DFT results

With MACE-MPA-0 (machine-learned potential), we obtain for NaAgO (F-43m) a structural energy difference relative to the I4/mmm form of 290.6 meV/atom. With DFT (PBE), we obtain for Nb₂O₅ (P2/m) a structural energy difference relative to the I4/mmm form of -91.73 meV/atom. Calculations on RbCuO (I4/mmm) (initial space group I4/m) with MACE-MPA-0 (machine-learned potential) yield a structural energy difference relative to the I4/mmm form of 0.00 meV/atom. Calculations on HgI (Pm3̄m) with DFT-LDA (remark: doubtful: it includes the strain energy of another functional's geometry) yield a structural energy difference relative to the I4/mmm form of 240.7 meV/atom. With r2SCAN meta-GGA, we obtain for CaC₂ (P1̄) (initially P1̄, polymorph 2) (remark: doubtful: it includes the strain energy of another functional's geometry) a structural energy difference relative to the I4/mmm form of 3.33 meV/atom. With SCAN, we obtain for BaO₂ (Pnma) a structural energy difference relative to the I4/mmm form of 23.08 meV/atom. With DFT (PBE), we obtain for Bi4Ti3O12 (C2/m) a structural energy difference relative to the I4/mmm form of -26.59 meV/atom. Calculations on La₂CoO₄ (Cmce) (relaxed from Cmce) with SevenNet-l3i5 (machine-learned potential) yield a structural energy difference relative to the I4/mmm form of -17.15 meV/atom. Calculations on Cu (Im3̄m) with PW91 (remark: doubtful: it includes the strain energy of another functional's geometry) yield a structural energy difference relative to the I4/mmm form of 2.76 meV/atom. With DFT (PBE), we obtain for fluorite-type SiO₂ (remark: doubtful: it includes the strain energy of another functional's geometry) a structural energy difference relative to the I4/mmm form of 956.7 meV/atom. With DFT-LDA, we obtain for Ta₂O₅ (Cmmm) a structural energy difference relative to the I4/mmm form of -232.0 meV/atom. Calculations on HgBr (P6₃mc) with rSCAN (remark: doubtful: it includes the strain energy of another functional's geometry) yield a structural energy difference relative to the I4/mmm form of 390.4 meV/atom. Calculations on BaC2 (C2/c) with DFT (PBE) yield a structural energy difference relative to the I4/mmm form of -13.09 meV/atom. Calculations on CuF (F4̄3m) with AM05 (remark: doubtful: it includes the strain energy of another functional's geometry) yield a structural energy difference relative to the I4/mmm form of 57.24 meV/atom. Calculations on Mg₂SiO₄ (P3̄m1) with rigid-ion Morse (force field) yield a structural energy difference relative to the I4/mmm form of -12.45 meV/atom. Calculations on dhcp Pd with SevenNet-l3i5 (machine-learned potential) yield a structural energy difference relative to the I4/mmm form of -48.36 meV/atom. With PET-OMat-S (machine-learned potential), we obtain for AgIn₂ (I4/mmm) (Fmmm symmetry prior to relaxation) a structural energy difference relative to the I4/mmm form of 0.00 meV/atom. Calculations on WN (P63/mmc) with PET-OMAD-S (machine-learned potential) yield a structural energy difference relative to the I4/mmm form of -80.56 meV/atom. With MACE-MPA-0 (machine-learned potential), we obtain for CsAgO (I4/mmm) (initial space group I4/m) a structural energy difference relative to the I4/mmm form of 0.00 meV/atom. Calculations on bcc Ca with PET-MAD-S 1.6 (machine-learned potential) yield a structural energy difference relative to the I4/mmm form of 0.00 meV/atom. Calculations on CuO (P6₃mc) with LDA (VWN) (remark: doubtful: it includes the strain energy of another functional's geometry) yield a structural energy difference relative to the I4/mmm form of 31.95 meV/atom. With rev-vdW-DF2, we obtain for H (P6₃/mmc) a structural energy difference relative to the I4/mmm form of 0.90 meV/atom. With rev-vdW-DF2, we obtain for LiCl (F-43m) a structural energy difference relative to the I4/mmm form of -61.56 meV/atom. With DFT (PBEsol), we obtain for V₂S₅ (Cmmm) (remark: doubtful: it includes the strain energy of another functional's geometry) a structural energy difference relative to the I4/mmm form of -94.62 meV/atom.